Computed values

According to r2SCAN + T-matrix and Boltzmann transport, a Hf dopant on a Ga site (HfGa) in β-gallium oxide in C2/m (Ga_oct site, charge state +1, scattering by free carriers not included, isotropic average) (remark: this method missed its lab check on dopants that give free carriers; the defect's scattering is probably a little low) has a defect concentration for a 10% reduction in lattice thermal conductivity at 300 K of 3.1e+19 per cm³ and a defect concentration for a 50% reduction in lattice thermal conductivity at 300 K of 7e+20 per cm³.
At the r2SCAN+rVV10 level, a 4-layer stack of WSe2 in AbA BcB CaC AbA stacking (sites lettered from the bottom, anions in capitals, doped by two symmetric gates, carriers at 300 K, atoms held fixed, steps are vacuum above minus below, each extrapolated to the plane midway between the outermost atoms) (remark: this method missed its lab check) shows an electrostatic potential step Δφ at a 2D electron density of 3×10¹³ cm⁻² of -17.6 mV.
At the LAK level, TiN(001)/a-ZrO₂/TiN(001) stack with an interstitial O (at interface 2, 2.0 Å away from the last atomic plane of the electrode, 8.6×10¹³ cm⁻²) (remark: one site in one model; the defect moves or rebonds away from this site; includes a wider rearrangement of the stack; not checked against measurements) shows a formation energy at the metal gate Fermi level, chemical potential from O₂ molecules of -4.99 eV.
At the r2SCAN+rVV10//rev-vdW-DF2 level, the reaction Rh(EtCp)(cod)(g) + 39/2 HCHO(g) → Rh(s) + 39/2 CO(g) + 15 CH4(g) (cod: 1,5-cyclooctadiene) (remark: this method missed its lab check, putting depositions too far uphill) shows a reaction energy (electronic) of -7.88 eV, a reaction free energy at 200 °C with each gas at 1 bar of -18.08 eV, a reaction free energy at 300 °C with each gas at 1 bar of -20.08 eV and a reaction free energy at 400 °C with each gas at 1 bar of -22.06 eV.
At the r2SCAN-D4//ωB97X-D3(BJ) level, the gas-phase ion-pair formation e⁻ + Zr(OEt) → Zr⁺ + OEt⁻ + e⁻ (remark: not checked against measurements; an atom's spin-orbit lowering may be too small) shows a 0 K thermochemical threshold energy of 9.54 eV.
At the rev-vdW-DF2 level, the reaction N2* → 2 N* on Si-terminated C54-TiSi2(111) shows a transition-state N–N bond length for the bond being broken of 1.74 Å, a magnitude of the imaginary vibrational wavenumber at the saddle point, slab kept rigid of 225 cm-1, a Bader charge on the adsorbate in the transition state (net) of -2.73 e and a zero-point vibrational energy correction to the forward reaction barrier of -0.05 eV.
According to ωB97X-D3(BJ), the product complex of the gas-phase protolysis Cu(hfac)(vtms) + HCl → Cu(vtms)Cl + Hhfac (singlet; Hhfac: hexafluoroacetylacetone (enol), hfac: hexafluoroacetylacetonate, vtms: vinyltrimethylsilane, SiC5H12) has an interatomic distance R(Cu-O) for the bond cleaved during the reaction of 2.14 Å, a copper-oxygen bond order from Mayer analysis for the bond that the reaction breaks of 0.21, an interatomic distance R(H-Cl) for the bond cleaved during the reaction of 2.05 Å, a hydrogen-chlorine bond order from Mayer analysis for the bond that the reaction breaks of 0.19, a d(Cu–Cl) for the bond formed by the reaction of 2.19 Å and a Cu–Cl Mayer BO (bond made in the reaction) of 0.70.
According to r2SCAN molecular dynamics, one impact of a neutral 35 eV Ar atom on fluorinated m-HfO₂(1̄11) (18.3 F/nm²) (incident at 90° to the surface plane, undeflected path 1.14 Å from F and 1.30 Å from Hf, respectively 1.0 Å above and 0.5 Å below the highest host atom, depth positive below that atom, target temperature 0 K) (remark: one trajectory, not a mean) has a nearest-neighbor distance of the projectile at t = 1 fs of 3.25 Å, a nearest-neighbor distance of the projectile at t = 6 fs of 2.65 Å, a nearest-neighbor distance of the projectile at t = 11 fs of 2.10 Å, a nearest-neighbor distance of the projectile at t = 16.3 fs of 1.70 Å, a nearest-neighbor distance of the projectile at t = 18.5 fs of 1.66 Å and a nearest-neighbor distance of the projectile at t = 22.2 fs of 1.80 Å.